Simulation summary

With r²SCAN+rVV10, we obtain for IrIn3F (Cmmm, no. 65) a mean Bader charge (Ir) of -1.38 e, a mean Bader charge (In) of 0.74 e and a mean Bader charge (F) of -0.84 e. Calculations on C12H12N10NiO4S2 (P-1) with r²SCAN+rVV10 yield an elastic constant (C24) of 1.8 GPa, an elastic constant (C25) of 7.6 GPa, an elastic constant (C26) of 9.5 GPa, an elastic constant (C34) of 4.5 GPa, an elastic constant (C35) of 7.1 GPa and an elastic constant (C36) of 3.1 GPa. With hybrid DFT (HSE06), we obtain for Ba3Ce2O5Cl2 (I4/mmm, no. 139) a sizes of the largest moments within atomic spheres (Ce) of 0.90 μB. With r²SCAN+rVV10, we obtain for Sb4(P2Se6)3 (P2_1/c, no. 14) a nearest neighbours (P–Se) of 2.15 Å and a nearest neighbours (Sb–Se) of 2.65 Å. Calculations on Mg3Pd3Ga2 (Cmcm) with DFT (r2SCAN) yield a nearest neighbours (Pd–Ga) of 2.51 Å and a nearest neighbours (Mg–Pd) of 2.62 Å. With r²SCAN+rVV10, we obtain for Cs2DyLuS4 (P-3m1) a distance to the next valence band of 0.00 eV. Calculations on La3AuN (P4/mbm) with r²SCAN+rVV10 yield a mean Bader charge (La) of 1.32 e, a mean Bader charge (Au) of -2.13 e and a mean Bader charge (N) of -1.84 e. Calculations on C12H16AuNS (P-1, no. 2) with r²SCAN+rVV10 yield an elastic constant (C24) of 0.5 GPa, an elastic constant (C25) of -2.3 GPa, an elastic constant (C26) of 2.6 GPa, an elastic constant (C34) of -0.9 GPa, an elastic constant (C35) of 9.4 GPa and an elastic constant (C36) of 0.0 GPa. With DFT (r2SCAN), we obtain for Ca7Pt2Au2 (Imm2) a reflectance (450 nm) of 47 %, a reflectance (550 nm) of 66 %, a reflectance (633 nm) of 70 % and a reflectance (650 nm) of 70 %. With hybrid DFT (HSE06), we obtain for paramontroseite VO2 a calculated least direct gap of 2.62 eV. Calculations on Ca8PdAu5 (I-4, no. 82) with DFT (r2SCAN) yield a volume of 26.2 Å³/atom. With r²SCAN+SOC, we obtain for Ra2Pt3O8 (C2/m, no. 12) a r2SCAN gap with the coupling of 1.12 eV. Calculations on WMoO4 (Cmmm) with hybrid DFT (HSE06) yield a calculated least direct gap of 0.34 eV. Calculations on HgSnTeO6 (P-31c) with DFT (r2SCAN) yield a mean Bader charge (Hg) of 1.25 e, a mean Bader charge (Sn) of 2.58 e, a mean Bader charge (Te) of 3.39 e and a mean Bader charge (O) of -1.20 e. With DFT (r2SCAN), we obtain for SrPt2SnGe (P4/nmm, no. 129) a reflectance (450 nm) of 54 %, a reflectance (550 nm) of 59 %, a reflectance (633 nm) of 62 % and a reflectance (650 nm) of 63 %. With r²SCAN+rVV10, we obtain for La2GeS5 (P2_1/c, no. 14) a mean electron mass of 1.80 m_e.